DFT results

Calculations on Mo1 N2 V1 in P-3m1 with PET-OMAD-S (machine-learned potential) (remark: doubtful: the cell's symmetry or starting geometry may have kept it from a lower structure) yield a cell volume per atom of 9.1 A^3/atom.
With GGA-PBEsol, we obtain for cubic strontium hafnium oxide in Pm-3m (external pressure of 4.5 GPa) a cell volume per atom of 13.5 A^3/atom.
Calculations on Co2 Li1 O2 S2 in Cm with PET-OMat-S (machine-learned potential) yield a cell volume per atom of 12.4 A^3/atom.
With PET-OMat-S (machine-learned potential), we obtain for ZrTiS4 in P4/nbm (started as Pban) a structural energy difference relative to the P4/nbm form of 0.000 meV/atom.